First-principles data

1. wurtzite BeTe (space group P63mc): r2SCAN shifted to the HSE06 gap static refractive index n(0) 2.60, high-frequency dielectric constant ε∞ 6.76, refractive index at a wavelength of 589 nm 2.74, optical anisotropy Δn in the long-wavelength limit 0.028, birefringence Δn at 589 nm 0.039, reciprocal dispersive power 15; vs expt.: BeTe (F-43m): refractive index = 2.65 (at 589 nm); BeTe (zinc blende, F-43m): electronic permittivity = 7 (298 K, infrared reflection)